Simulation summary

- lepidocrocite (iron oxyhydroxide) (Cmcm): r²SCAN+SOC m_orb(Fe) for M ∥ a 0.017 μ_B, orbital magnetic moment of iron with spins along [0 3 −2] 0.017 μ_B
- LaMg4Pt2 (P42/mnm): r2SCAN electric field gradient (EFG) Vzz at platinum nuclei 19.1 ×10²¹ V/m², ηQ(Pt) 0.57
- Br7 Hg2 K2 Rb1 (I4/mmm): r²SCAN+rVV10 electric field gradient (EFG) Vzz at mercury nuclei -7.43 ×10²¹ V/m², ηQ(Hg) 0.00, Hg quadrupolar coupling constant CQ (absolute value) 69.6 MHz, highest-frequency Hg NQR line 34.8 MHz
- Hf1 Ir1 Li4 O6 (C2): r2SCAN Ir quadrupolar coupling constant CQ (absolute value) 671 MHz, highest-frequency Ir NQR line 349 MHz
- Ag1 Cu1 Ge1 Hg1 Se4 (I-4): GW (G₀W₀@HSE06) calculated Eg^dir 0.58 eV
- Y1 Zn1 Zr2 (P4mm): r2SCAN electron count per formula unit in the interstitial region 0.14
- nevskite (bismuth monoselenide), n-type carriers: HSE06+SOC maximum PF/τ at 300 K 5.7 ×10¹⁰ W/(m K² s), maximum PF/τ at 600 K 16 ×10¹⁰ W/(m K² s), maximum PF/τ at 900 K 24 ×10¹⁰ W/(m K² s)
- Sn1 Sr2 (Pnma), V_{Sn}: HSE06 (remark: further charges may be stable) (+/2+) defect level above the top of the valence band 0.37 eV, (+/2+) defect level below the bottom of the conduction band 0.22 eV
- rhombohedral InSe(0001)/cubic C(110) heterostructure: r²SCAN+rVV10 with HSE06 band edges valence band discontinuity ΔEv (positive if higher in InSe) 1.00 eV, conduction band discontinuity ΔEc (positive if higher in InSe) -3.18 eV
- Sn4TeS3 (Pm): HSE06+SOC thermopower S at 300 K (undoped, direction of third-highest electrical conductivity) -1110 μV K⁻¹
- monoclinic hafnium oxide, Nb_{Hf}-O_{i} associate: HSE06 (remark: the host may rearrange around Nb_Hf–O_i(-3)) Eb (EF at the CBM, positive = bound) -0.07 eV
- In2 S2 Te2 Zn1 (P1): r²SCAN+rVV10 rms displacement of Zn along the a axis at 298 K 0.126 Å, RMS atomic displacement (Zn, b axis, 298 K) 0.122 Å, r.m.s. amplitude of thermal vibration of Zn along the c-axis at T = 298 K 0.121 Å, rms displacement of In along the a axis at 298 K 0.124 Å, RMS atomic displacement (In, b axis, 298 K) 0.119 Å, r.m.s. amplitude of thermal vibration of In along the c-axis at T = 298 K 0.113 Å
- alpha-neodymium metaborate, Nd_{i}: r²SCAN with HSE06 band edges (remark: 4f levels left out) (-/0) defect level below the bottom of the conduction band 1.35 eV, (2-/-) defect level below the bottom of the conduction band 0.99 eV
- Ho1 O3 V1 (P21/c): r²SCAN+U occupation n_5d per Ho atom 1.2, centre of gravity of the occupied Ho 5d states with respect to the top of the valence band -4.79 eV, occupation n_3d per V atom 3.1, centre of gravity of the occupied V 3d states with respect to the top of the valence band -2.47 eV, occupation n_2p per O atom 5.0, centre of gravity of the occupied O 2p states with respect to the top of the valence band -4.23 eV
- Li2UO4 (lithium uranate) (Pnma): r²SCAN+SOC intrinsic Saa(900 K) 1206 μV K⁻¹, undoped b-axis Seebeck coefficient at 900 K 1024 μV K⁻¹, intrinsic Seebeck coefficient along the c axis at 900 K 856 μV K⁻¹
- CrSi in contact with O-terminated diamond(110): r2SCAN γ_int -2.63 J/m²
- Cu1 Pt1 Zn2 (P4/mmm): r2SCAN electric field gradient (EFG) Vzz at platinum nuclei 6.40 ×10²¹ V/m², ηQ(Pt) 0.00
- FeGe (iron germanide) (Pnma): r²SCAN+SOC m_orb(Fe) for M ∥ b 0.073 μ_B, m_orb(Fe) for M ∥ c 0.065 μ_B
- Sb2 Zn1 (P21/c), p-type transport: r²SCAN+SOC (remark: The undoped crystal's own electrons and holes change the coefficient by 10 μV/K or more up to 10¹⁸ per cm³ at 600 K and up to 10¹⁹ at 900 K, and the second set's often at heavier doping and lower temperature too. Those values hang on the gap, and on giving electrons and holes the same relaxation time. r2SCAN usually makes a gap too narrow. HSE06 gives these bands a gap of 0.80 eV) absolute Seebeck coefficient S(T = 300 K) at doping level N = 1e+21 cm⁻³ 18 μV K⁻¹
- Co1 Cu1 N1 Sr2 (P4/mmm): r²SCAN+SOC magnetocrystalline anisotropy energy per unit volume -0.49 MJ/m³, magnetocrystalline anisotropy (MCA) -0.31 meV per magnetic atom
- BaGaSnH (P3m1), Ba vacancy: DD-RSH-CAM (remark: further charges may be stable) (2-/0) defect level above the top of the valence band 0.11 eV, (2-/0) defect level below the bottom of the conduction band 0.70 eV
- CaGdAlO4 (CALGO) (I4mm): r²SCAN+SOC m_orb(Gd) for M ∥ c 0.014 μ_B, orbital magnetic moment of gadolinium with spins along [110] 0.015 μ_B
- KGeH (P21/m): r²SCAN+rVV10 shifted to the HSE06 gap α_direct at λ = 589 nm 12 per μm
- Fe2(HPO3)3 (iron(III) phosphite) (P63/m), at a temperature of 300 K: r²SCAN+U cutoff frequency for 90% of the phonon heat transport 128 cm⁻¹